Cu2GaAlS4 (space group I-4) by DFT-r2SCAN -> bulk modulus 87 GPa
Cs6MgTl6Sn6 (space group #148), temperature: 300 by Boltzmann equation in the hybrid HSE06 -> mean width of the phonons, as a share of their frequency, at 300 K by the Boltzmann equation in HSE06 9.55 %
KYTe2 (10-14) surface (space group #166) by DFT-r2SCAN -> ionization energy 4.78 eV
ScNi (space group #221) by DFT-r2SCAN -> density 5.53 g/cm³, energy above competing phases -48 meV/atom, cohesive energy 4.81 eV/atom, states at Fermi level 0.65 per eV per atom